Q: What does GGA-PBEsol give for tetragonal MnNiN2 (I-42d, #122)?
A: The magnetization M is 0.00 μ_B/atom.

Task: estimate the r2SCAN+rVV10 result for orthorhombic Bi4As2S3 (Pnma, #62).
Answer: density 7.17 g/cc, decomposition energy (negative if stable) 29 meV atom⁻¹ and E_coh 3.08 eV atom⁻¹

Q: What does r2SCAN+rVV10 give for triclinic RhBF6 (P-1, #2)?
A: The density is 4.27 g/cc, the decomposition energy (negative if stable) is 27 meV atom⁻¹ and the E_coh is 4.58 eV atom⁻¹.

Task: estimate the r²SCAN result for monoclinic W2ZnO5 (P21, #4).
Answer: density 9.45 g/cc, decomposition energy (negative if stable) 61 meV atom⁻¹ and E_coh 5.90 eV atom⁻¹